{"formula": "AgAuTeSe3", "sg": "P21/m, monoclinic", "case": "selenium-site antimony (SbSe), site 4f at 0.06 0.01 0.29", "xc": "r2SCAN+rVV10 with HSE06 band edges", "E(-/0) - E_VBM [eV]": 0.02, "E_CBM - E(-/0) [eV]": 0.21}
{"formula": "4H-silicon carbide", "case": "carbon vacancy defect complexed with silicon-site phosphorus (VC–PSi)", "xc": "DFT (r2SCAN)", "E(2+/3+) - E_VBM [eV]": 0.16, "E(+/2+) - E_VBM [eV]": 0.60, "E(0/+) - E_VBM [eV]": 1.67, "E(-/0) - E_VBM [eV]": 2.02}
{"formula": "SiSe2 (silicon diselenide)", "sg": "P21/c, monoclinic", "case": "silicon-site boron (BSi), site 4e at 0.16 0.15 0.28", "xc": "DD-RSH-CAM", "remark": "further charges may be stable", "E(-/0) - E_VBM [eV]": 1.15, "E_CBM - E(-/0) [eV]": 2.61}
{"formula": "Cd2GeSiAs4", "sg": "I-4, tetragonal", "case": "cadmium-site indium (InCd), site 2a at 0 0 0", "xc": "hybrid DFT (HSE06)", "E(0/+) - E_VBM [eV]": 1.01, "E_CBM - E(0/+) [eV]": 0.00}